| crystal | space group | theory | result |
|---|---|---|---|
| tetragonal NdPt₂Ge₂ | No. 139 | r2SCAN | volume-specific absorption cross-section σ_abs/V of a small sphere in H₂O (400–700 nm) 22 μm²/μm³; volume-specific absorption cross-section σ_abs/V of a small sphere in H₂O (700–1350 nm) 6.4 μm²/μm³ |
| Zr2CuAu | P4mm | r2SCAN | Zr 4d projected DOS at the Fermi level (states/eV per Zr atom) 0.69; Cu 3d projected DOS at the Fermi level (states/eV per Cu atom) 0.051; Au 5d projected DOS at the Fermi level (states/eV per Au atom) 0.052 |
| monoclinic Y₃Fe₂Ge₄ | No. 12 | r2SCAN | C44 38.7 GPa; C55 54.1 GPa; C66 67.4 GPa; C15 8.1 GPa; C25 5.5 GPa; C35 -13.2 GPa |
| CrNbMoO6 | C2/c | r2SCAN+U | hull distance 68 meV/atom; mass per unit volume 5.67 g/cm³ |